Computed values

When Hf on La's site next to a vacancy of O in hexagonal La2O3 (space group P-3m1) (charge -3, spin 1, on the O site with 4 La at a mean 2.39 Å, about Cs symmetry, nucleus: La with 7 O at 2.36 to 2.79 Å, 3.69 Å from the atom with the most spin) is calculated with DFT-HSE06 (remark: hardly checked against measurements for such a metal; the ground state is unsure; the orbital term is left out, and may be large; the isotropic part lacks core polarization), the eigenvalue of the ¹³⁹La hyperfine interaction tensor with the smallest absolute value is 71.7 MHz, the middle eigenvalue of the ¹³⁹La hyperfine interaction tensor (ordered by absolute value) is 71.8 MHz and the largest-magnitude principal value of the ¹³⁹La hyperfine tensor is 100 MHz.